Simulation summary

Rb3HCl2 [P-3m1] | DFT-PBEsol (remark: doubtful) | hole effective mass (harmonic mean over directions) 6.517 m0
SnGeSi6 [P3m1], neutral germanium interstitial (Ge_i), 32-atom supercell, elemental reference states | r2SCAN+rVV10 | defect formation energy 3.63 eV
Ir3RhP8 (iridium rhodium phosphide) [P1] | DFT-PBEsol | cell volume per atom 15.0 Å³/atom
(0 1 0)-oriented Si surface [P21/m], 9.6 Å layer with hydrogen surface passivation | r2SCAN+rVV10 | E_vac − E_CBM 3.22 eV
Ta2Au [Fmmm], (100) surface, 9.1 Å film | DFT-PBEsol | average DOS within approximately ±0.2 eV of the Fermi level 0.991 states/eV per atom
InAlSbAs [P3m1], zinc replacing aluminum (Zn_Al), 1 of 9 replaced | DFT-PBEsol | theoretical highest occupied to lowest unoccupied eigenvalue gap 0.000 eV
Ti3NbN4 (titanium niobium nitride) [Pm-3m] | HISS | average DOS within approximately ±0.4 eV of the Fermi level 0.336 states/eV per atom
(1 0 1)-oriented intermetallic Hf5Mn4Fe surface [P4/mmm], slab thickness = 12.2 Å | DFT-r2SCAN | average DOS within approximately ±0.2 eV of the Fermi level 0.871 states/eV per atom | spin polarization around the Fermi energy -26.16 % | largest local magnetic moment (spin contribution) 4.146 μ_B
intermetallic MgTi2Pd4Zn [R-3m], neutral palladium monovacancy (V_Pd) (14-fold site), simulation box of 32 atoms | DFT-r2SCAN | average DOS within approximately ±0.4 eV of the Fermi level 0.761 states/eV per atom
(1 1 0)-oriented η-Mn3N2 surface, slab thickness = 5.9 Å | DFT-HSE06 (remark: not the ground state; doubtful: it includes the strain energy of another functional's geometry) | surface energy 0.57 J/m²
(1 0 0)-oriented intermetallic ZrIn3 surface [I4/mmm], slab thickness = 6.3 Å | DFT-r2SCAN | work function 4.13 eV
Mg7TiH16 [Fm-3m], neutral Mg interstitial, 24-atom cell | DFT-HSE06 | average DOS within approximately ±0.4 eV of the Fermi level 0.052 states/eV per atom | net spin magnetic moment per cell 0.137 μ_B | largest local magnetic moment (spin contribution) 0.216 μ_B
RbCsAu4As2 [F222] | rMGGAC | onset energy of strong light absorption (abs. coeff. 10/μm) 1.667 eV | spectral reflectance at 589 nm 41.21 % | absorption index k at 589 nm 1.896 | real refractive index (193 nm) 1.410 | absorption index k at 193 nm 1.003
(10-10)-oriented intermetallic Hf2Mn3Ga surface [P63/mmc], slab thickness = 12.7 Å | r2SCAN+rVV10 | work function 4.29 eV
Sc7BCl12 [R-3], hafnium replacing scandium (Hf_Sc) (next to 6 Cl), 1 of 14 replaced | DFT-PBEsol | average DOS within approximately ±0.4 eV of the Fermi level 0.377 states/eV per atom
Hg5ZnS6 (mercury zinc sulfide) [P3m1], cadmium replacing mercury (Cd_Hg) (site 2 of 5), 1 of 20 replaced | DFT-r2SCAN | theoretical highest occupied to lowest unoccupied eigenvalue gap 0.111 eV
In7AlSb8 (indium aluminum antimonide) [P1], neutral antimony monovacancy (V_Sb) (site 3 of 8), 32-atom supercell, elemental reference states | r2SCAN+D4 (remark: doubtful) | defect formation energy 2.35 eV
(0 0 1)-oriented intermetallic CaNiGa2 surface [Cmcm], slab thickness = 13.8 Å | DFT-HSE06 | average DOS within approximately ±0.2 eV of the Fermi level 0.432 states/eV per atom
intermetallic La5RuSn2 [Pbam] | DFT-r2SCAN | lattice constant a 8.369 Å | lattice parameter b 12.63 Å | lattice parameter c 4.830 Å | density 6.718 g/cc | average distance from each atom to its closest neighbor 3.005 Å | minimum nearest-neighbour distance 2.689 Å
BaPtAs2O8 [P-3], molybdenum replacing arsenic (Mo_As), 1 of 6 replaced | DFT-r2SCAN | theoretical largest gap near E_F 2.199 eV | theoretical highest occupied to lowest unoccupied eigenvalue gap 0.000 eV
(1 1 0)-oriented intermetallic Ti5In4 surface [I4/mmm], slab thickness = 7.1 Å | DFT-PBEsol | work function 4.33 eV
Ta3Mo3C4N2 [P2] | PET-OMAD-S (machine-learned potential) | cell volume per atom 10.5 Å³/atom
Zr8Al4CN3 [P-3m1], silicon replacing aluminum (Si_Al) (site 2 of 2), 1 of 12 replaced | rev-vdW-DF2 | average DOS within approximately ±0.4 eV of the Fermi level 0.377 states/eV per atom
intermetallic CaNiGa4 [Pmma] | DFT-PBEsol | Debye temperature from elastic constants 328.9 K
MgB7 [Imma], Ge substituting for B (site 5 of 5), 1 in 56 | DFT-HSE06 (remark: doubtful: the cell isn't fully relaxed) | substitution energy 4.16 eV
(1 0 0)-oriented intermetallic RuCo2Cu surface [I-4m2], slab thickness = 3.5 Å | rMS-RPBEl (remark: doubtful: it includes the strain energy of another functional's geometry) | surface energy 2.21 J/m²
MgPt5Ag2 [I4/mmm] | DFT-PBEsol | enthalpy of formation -0.26 eV/atom
ZnCd7S8 (zinc cadmium sulfide) [Cm] | BLYP | effective mass of electrons 0.14 m0
intermetallic Ni6AuCu2Sn3 [I4/mmm], neutral nickel monovacancy (V_Ni) (8-fold site), 24-atom supercell, elemental reference states | DFT-r2SCAN | defect formation energy 0.11 eV
Ga6PAs2Sb3 [P3m1], neutral Sb-on-P antisite, 48-atom cell, from the pure elements | MACE-MPA-0 (machine-learned potential) | defect formation energy 0.26 eV
(0 0 1)-oriented intermetallic CaMgIn surface [Pnma], slab thickness = 4.4 Å | AM05 (remark: doubtful: it includes the strain energy of another functional's geometry) | surface energy 0.84 J/m²
SnGeSSe3 [P3m1], neutral germanium-on-tin antisite (Ge_Sn) (next to 3 S and 3 Se), simulation box of 36 atoms | DFT (LDA) | theoretical highest occupied to lowest unoccupied eigenvalue gap 0.000 eV